DFT results

the reaction NH3* + F* → NH2* + HF* on Mo(321) precovered with 7.2 F per nm², 1.11 nm² cell | RPBE//rev-vdW-DF2 | activation energy relative to the separately adsorbed reactants 1.40 eV | coverage-induced shift of the transition-state energy from its clean-surface value, both relative to the gas phase 0.93 eV
elementary step TiNI$_{3}$* + H* → TiNI$_{2}$* + HI* on N/Ti-terminated TiN(100) | optB88-vdW//rev-vdW-DF2 (remark: the same calculation in rev-vdW-DF2 missed its lab check) | activation energy relative to the separately adsorbed reactants 1.53 eV
elementary step Rh(C$_{2}$H$_{5}$)(CO)$_{2}$* + H* → Rh(CO)$_{2}$* + C$_{2}$H$_{6}$* on Rh(111) | RPBE//rev-vdW-DF2 | activation energy relative to the separately adsorbed reactants 0.77 eV
reaction Ru(cymene)(chd)* + O* → Ru(cyclo[CH2CHCHCHCHCH])(cymene)* + OH* on Ru(0001), chd: 1,3-cyclohexadiene, cymene: p-cymene | RPBE//rev-vdW-DF2 | activation energy relative to the separately adsorbed reactants 1.14 eV